DFT results

Formula  Space group  Theory  V/N [Å³/atom]
Ca$_2$GaSi  No. 38  r2SCAN-L  24.6